crystal; symmetry; case; method; remark; result
Al5Ni4Ti (101) surface; P4/mmm; film 11.2 angstroms in thickness; LDA; -; near-Fermi-level density of states (DOS, window half-width ≈ 0.2 eV) 0.647 states/eV per atom
SeSr3Te2 (001) surface; Immm; film 13.8 angstroms in thickness; HSE; -; theoretical smallest valence-to-conduction band gap at the same k-point 2.363 eV
Ta3Si; P1; Nb substituting for Ta (4-fold site), 1 in 24; r²SCAN; -; "unit-cell parameter a 5.117 Å; lattice parameter b 7.691 Å; cell parameter along the c axis 7.693 Å; average bond length at the dopant site (4 nearest neighbors) 2.632 Å; ΔV_atom/V_atom 0.069 %"
Mo2S6W; Cm; two-dimensional crystal, 1L; GW (G0W0@r2SCAN); -; theoretical smallest valence-to-conduction band gap at the same k-point 2.593 eV
face-centered cubic Pt; -; antimony at a substitutional site, on 1 of 27 sublattice sites; GGA-PBEsol; doubtful; ΔE_sub -0.72 eV
AuBa8In2 (001) surface; C2/m; film 7.6 angstroms in thickness; r²SCAN; -; "mean nearest-neighbour distance 3.352 Å; film thickness (nucleus to nucleus) 6.064 Å; minimum nearest-neighbour distance 3.096 Å"
α-Cl3NY2; -; neutral nitrogen vacancy, 24 atoms per supercell; LDA; -; "net spin magnetization integrated over the cell 1 μ_B; largest on-site spin moment 0.315 μ_B"
As2Ga6NP3; Pm; -; HSE; -; theoretical band-gap energy 0.24 eV
AgB2CuF10; P4; -; r²SCAN; -; spin polarisation of the electronic states near the Fermi level -44.25 %
As3In5P2 (100) surface; I-4m2; film 6.4 angstroms in thickness; MVS; -; electron affinity (EA) 4.46 eV
MoTe6W2; P3m1; neutral molybdenum-on-tungsten antisite (site 1 of 2), 36 atoms per supercell; GAM; -; "theoretical maximum bandgap in the neighbourhood of the Fermi energy 0.854 eV; theoretical energy gap between occupied and unoccupied states 0.854 eV"
BrFOSn2 (110) surface; Cmme; film 10.3 angstroms in thickness; MS-B86bl; -; theoretical smallest valence-to-conduction band gap at the same k-point 2.268 eV
GaPt6Y; P4/mmm; neutral gallium-on-yttrium antisite, 32 atoms per supercell; HSE; -; near-Fermi-level density of states (DOS, window half-width ≈ 0.4 eV) 0.474 states/eV per atom
Mo2BC; Cmcm; N substituting for C, 1 in 8; HSE; -; near-Fermi-level density of states (DOS, window half-width ≈ 0.4 eV) 0.304 states/eV per atom
Hf4SnS3Se7; P3m1; Nb substituting for Hf (site 2 of 4), 1 in 12; HSE06+D3(BJ); doubtful; theoretical maximum bandgap in the neighbourhood of the Fermi energy 0.308 eV
Ru3Si2V (110) surface; P4/mmm; film 8.2 angstroms in thickness; HSE; doubtful: it includes the strain energy of another functional's geometry; surface energy per unit area 2.10 J m-2